First-principles data

Within optB88-vdW, ordered Ba0.75Ca0.25(110) surface (P4/mmm, #123) (thickness t = 16.9 Å) is found to have an electron work function of 2.68 eV.

Y2MnGa3 (P63/mmc) was studied in HSE06, where its B_0 equals 73 GPa.

Fe3Ni7 (C2/m) was studied in PBEsol, where its aggregate compressional wave velocity V_P equals 6.322 km/s, its speed of sound (shear waves, polycrystal) equals 3.414 km/s and its Θ_D (elastic) equals 515.6 K.

Within r2SCAN+D3(BJ), TiAl3-type TaPd3 is found to have an electronic density of states near the Fermi level (within about 0.4 eV) of 0.367 states/eV per atom.

Within MS-B86bl, Pd substituting for Rh in BaRh2In9 (P6/mmm) (1 in 4) is found to have an electronic density of states near the Fermi level (within about 0.4 eV) of 0.329 states/eV per atom.

Ge substituting for Sn in D019 Ti3Sn (P63/mmc) (1 in 6) was studied in rVV10, where its electronic density of states near the Fermi level (within about 0.4 eV) equals 1.218 states/eV per atom.

A neutral N-on-C antisite (N(C)) (site 2 of 2) in Ti8C3N5 (P-1, #2) (vs. pure elements, 32 atoms/cell) was studied in HSE06 (remark: doubtful: it includes the strain energy of another functional's geometry), where its ΔE_f equals -1.38 eV.

AgSn4 (Ccce) was studied in r²SCAN, where its electronic density of states near the Fermi level (within about 0.4 eV) equals 0.440 states/eV per atom, its Voigt–Reuss–Hill shear modulus equals 11.26 GPa, its aggregate Young's modulus Y (VRH) equals 31.66 GPa, its Poisson's ratio from the Hill-averaged bulk and shear moduli equals 0.405, its aggregate compressional wave velocity V_P equals 3.066 km/s and its speed of sound (shear waves, polycrystal) equals 1.224 km/s.

A P dopant on a Se site (P(Se)) (next to 6 Pb) in MgPb5SSe5 (P2/m, #10) (1 of 10 replaced) was studied in HLE16, where its calculated largest E_g near the Fermi energy equals 1.252 eV and its calculated highest occupied to lowest unoccupied eigenvalue gap equals 0.000 eV.

A Re substitutional (Re(W)) in W (Im-3m, #229) (1 of 32 replaced) was studied in revTPSS, where its electronic density of states near the Fermi level (within about 0.4 eV) equals 0.548 states/eV per atom.

Pt2Pd8Bi(100) surface (C2/m, #12) (thickness t = 6.9 Å) was studied in PBEsol, where its electron work function equals 5.25 eV.

The (110) surface of LaCoPdSb2 (P4/nmm) (4.5 Å film) was studied in r2SCAN+rVV10, where its electron work function equals 3.87 eV.

Within PBEsol, Ba substituting for Ti in Ti2InN (P63/mmc) (1 in 16) is found to have a lattice constant a of 3.111 Å, a length of lattice vector c of 14.23 Å, an avg. dopant–NN distance (3 neighbors) of 2.551 Å and a per-atom volume change ΔV/V_0 of 6.418 %.

A neutral Ge-on-Sn antisite (Ge(Sn)) (next to 3 Ge and 1 Sn) in ordered Sn0.5Ge0.5 (Cm, #8) (36-atom host supercell) was studied in BEEF-vdW, where its electronic density of states near the Fermi level (within about 0.4 eV) equals 0.102 states/eV per atom.

Within LDA, a neutral As-on-Sb antisite (site 1 of 5) in In2Al4AsSb5 (P1) (24-atom cell) is found to have a calculated largest E_g near the Fermi energy of 0.224 eV and a calculated highest occupied to lowest unoccupied eigenvalue gap of 0.224 eV.

Mn substituting for Nb (site 3 of 3) in TaNb5Mo6 (C2/m) (1 in 10) was studied in PBEsol, where its electronic density of states near the Fermi level (within about 0.4 eV) equals 0.659 states/eV per atom.

Within TPSS, a Si dopant on a B site (Si(B)) (site 2 of 2) in AlB2N3 (P-4m2, #115) (25% Si-doped) is found to have a calculated largest E_g near the Fermi energy of 2.401 eV and a calculated highest occupied to lowest unoccupied eigenvalue gap of 0.000 eV.

Sc2CoAs (Amm2, #38) was studied in PBEsol+DMFT, where its max. long-lived d moment (PM state) equals 0.262 μB, its maximum short-time (τ = 0) d-shell moment equals 1.443 μB and its mass enhancement factor equals 1.348.

A neutral missing Sc atom (v(Sc)) (site 2 of 2) in ordered Sc0.4In0.6N (R3m, #160) (30-atom host supercell) was studied in DD-r2SCANH (remark: doubtful: the k-mesh, or the interpolation on it, may be too coarse), where its calculated largest E_g near the Fermi energy equals 0.557 eV and its calculated highest occupied to lowest unoccupied eigenvalue gap equals 0.557 eV.

Within r²SCAN, BaZrP2 (C2/m) is found to have an electronic density of states near the Fermi level (within about 0.4 eV) of 0.161 states/eV per atom, a Voigt–Reuss–Hill shear modulus of 47.05 GPa, an aggregate Young's modulus Y (VRH) of 116.7 GPa, a Poisson's ratio from the Hill-averaged bulk and shear moduli of 0.241, an aggregate compressional wave velocity V_P of 5.344 km/s and a speed of sound (shear waves, polycrystal) of 3.123 km/s.

Mo3WRu10Cu2 (Imm2) was studied in r²SCAN, where its average distance between Mo and its 12 nearest neighbours equals 2.694 Å.

ZrSi2 (C2/c, #15) was studied in OFR2, where its electronic density of states near the Fermi level (within about 0.4 eV) equals 0.273 states/eV per atom.

A Pb dopant on a Rh site (Pb(Rh)) in RhBO3 (R-3c, #167) (1 of 8 replaced) was studied in mTASK, where its calculated largest E_g near the Fermi energy equals 0.703 eV and its calculated highest occupied to lowest unoccupied eigenvalue gap equals 0.000 eV.

Within HSE06, Ga2PBi(110) surface (I-42d, #122) (thickness t = 10.4 Å) (remark: doubtful: it includes the strain energy of another functional's geometry) is found to have a surface energy of 0.53 J/m^2.